Relaxed structures from a DFT study of the gas-phase reaction Mo(N(CH3)2)4 + Si(OH)(NH2)3 → Mo(OSi(NH2)3)(N(CH3)2)3 + HN(CH3)2; second reactant: a molecular model of a silanol on nitride, surface modeled: silicon nitride

They can include metastable forms and fragments. Learned potentials proposed many of the starting structures.

A free molecule (6 C, 24 H, 1 Mo, 6 N, 1 O and 1 Si atoms, triplet), relaxed in ωB97X-D3(BJ):
39
pbc="F F F"
Mo -0.03 -0.214 0.056
C 0.391 2.402 -1.37
H -0.401 2.969 -1.896
H 1.182 3.129 -1.096
H 0.813 1.692 -2.094
N -0.148 1.715 -0.211
C -0.882 2.637 0.641
H -1.789 3.028 0.138
H -0.25 3.509 0.902
H -1.183 2.145 1.572
C -0.688 -1.23 -2.691
H 0.041 -0.438 -2.913
H -1.6 -1.007 -3.277
H -0.284 -2.191 -3.073
N -0.986 -1.285 -1.272
C -2.067 -2.217 -1
H -1.826 -3.222 -1.401
H -2.227 -2.309 0.08
H -3.015 -1.895 -1.474
C -1.215 -0.508 2.857
H -0.178 -0.829 3.025
H -1.382 0.434 3.426
H -1.89 -1.268 3.301
N -1.467 -0.341 1.444
C -2.833 0.043 1.175
H -3.125 0.965 1.722
H -2.979 0.235 0.101
H -3.553 -0.745 1.48
N 2.01 -0.426 -1.171
H 1.951 -1.299 -1.682
H 2.41 0.274 -1.781
Si 2.75 -0.557 0.445
N 3.524 0.96 0.638
H 4.132 1.082 1.434
H 2.972 1.794 0.488
N 3.903 -1.779 0.686
H 4.866 -1.719 0.402
H 3.661 -2.651 1.126
O 1.395 -0.885 1.264

A free molecule (6 C, 24 H, 1 Mo, 6 N, 1 O and 1 Si atoms, singlet), relaxed in ωB97X-D3(BJ):
39
pbc="F F F"
Mo 0.141 -0.092 0.203
C 1.902 1.407 2.097
H 1.661 2.391 2.547
H 2.633 0.912 2.766
H 2.391 1.584 1.127
N 0.713 0.598 1.914
C 0.018 0.347 3.165
H -0.887 -0.245 2.975
H 0.661 -0.202 3.882
H -0.278 1.294 3.659
C -0.567 2.785 -0.087
H -1.549 3.092 -0.498
H -0.69 2.607 0.989
H 0.128 3.636 -0.224
N -0.066 1.586 -0.745
C 0.123 1.792 -2.165
H -0.836 1.975 -2.694
H 0.606 0.918 -2.621
H 0.768 2.671 -2.354
C 2.2 -1.535 -1.496
H 1.721 -0.91 -2.261
H 2.047 -2.599 -1.771
H 3.29 -1.345 -1.537
N 1.67 -1.23 -0.184
C 2.352 -1.979 0.861
H 2.236 -3.072 0.721
H 3.438 -1.759 0.863
H 1.949 -1.718 1.849
N -3.338 0.144 -1.298
H -2.891 1.036 -1.461
H -4.27 0.283 -0.936
Si -2.39 -1.109 -0.603
N -3.364 -2.501 -0.515
H -3.291 -3.147 0.253
H -4.033 -2.775 -1.214
N -0.967 -1.158 -1.665
H -0.53 -2.067 -1.754
H -1.074 -0.757 -2.587
O -1.626 -0.861 0.799

The products' complex (8 C, 31 H, 1 Mo, 7 N, 1 O and 1 Si atoms, singlet), relaxed in ωB97X-D3(BJ):
49
pbc="F F F"
Mo -0.143 0.128 0.001
C 0.018 2.433 -1.997
H -0.124 1.586 -2.681
H 0.962 2.951 -2.277
H -0.804 3.149 -2.196
N 0.004 1.996 -0.621
C 0.07 3.12 0.292
H 0.965 3.748 0.101
H -0.812 3.785 0.191
H 0.131 2.769 1.33
C -2.76 -1.287 -0.698
H -2.901 -1.122 0.377
H -3.619 -0.832 -1.231
H -2.808 -2.378 -0.897
N -1.513 -0.697 -1.15
C -1.363 -0.908 -2.576
H -0.421 -0.484 -2.944
H -2.193 -0.436 -3.14
H -1.371 -1.987 -2.838
C 1.045 -2.948 0.082
H 2.025 -2.501 -0.132
H 1.218 -3.924 0.572
H 0.508 -3.124 -0.863
N 0.259 -2.044 0.926
C -0.867 -2.75 1.543
H -1.489 -3.195 0.755
H -1.484 -2.045 2.112
H -0.523 -3.561 2.211
C -2.496 1.396 1.378
H -3.376 0.899 1.835
H -2.714 1.576 0.316
H -2.386 2.378 1.881
N -1.298 0.589 1.509
C -0.936 0.402 2.898
H 0.018 -0.136 2.98
H -1.714 -0.15 3.465
H -0.802 1.376 3.412
N 1.668 -0.196 -1.496
H 1.7 0.401 -2.312
H 1.843 -1.146 -1.798
Si 2.707 0.347 -0.138
N 3.33 1.869 -0.643
H 4.126 2.229 -0.136
H 2.662 2.608 -0.806
N 4.033 -0.727 0.092
H 4.186 -1.109 1.011
H 4.895 -0.617 -0.419
O 1.675 0.233 1.079
H 0.871 -1.661 1.642

The reactants' complex (8 C, 31 H, 1 Mo, 7 N, 1 O and 1 Si atoms, singlet), relaxed in ωB97X-D3(BJ):
49
pbc="F F F"
Mo -0.036 -0.318 1.155
C 0.138 -1.797 -1.399
H 1.199 -1.545 -1.245
H -0.091 -1.686 -2.475
H -0.012 -2.86 -1.127
N -0.698 -0.908 -0.596
C -2.117 -1.202 -0.762
H -2.432 -1.053 -1.812
H -2.358 -2.247 -0.486
H -2.714 -0.528 -0.129
C 2.283 1.167 0.035
H 3.231 0.783 -0.39
H 2.477 2.191 0.408
H 1.551 1.237 -0.782
N 1.79 0.292 1.087
C 2.67 0.262 2.242
H 2.238 -0.371 3.032
H 2.835 1.274 2.663
H 3.662 -0.152 1.978
C 0.88 -2.914 2.28
H 0.525 -3.86 1.828
H 1.766 -2.575 1.721
H 1.197 -3.142 3.317
N -0.144 -1.883 2.259
C -1.365 -2.297 2.931
H -1.186 -2.487 4.007
H -2.127 -1.507 2.847
H -1.781 -3.227 2.497
C -1.573 2.232 1.176
H -1.035 3.159 1.456
H -2.652 2.408 1.353
H -1.428 2.07 0.097
N -1.101 1.085 1.935
C -1.167 1.304 3.369
H -0.597 2.203 3.677
H -0.756 0.436 3.907
H -2.213 1.448 3.704
N -0.899 0.104 -4.43
H -0.644 -0.181 -5.364
H -1.903 0.136 -4.328
Si 0.045 1.312 -3.633
N 0.064 2.935 -4.184
H 0.335 3.165 -5.126
H -0.593 3.597 -3.804
N 1.646 0.739 -3.84
H 1.865 -0.239 -3.734
H 2.428 1.332 -3.614
O -0.581 1.463 -2.125
H -0.622 0.645 -1.577
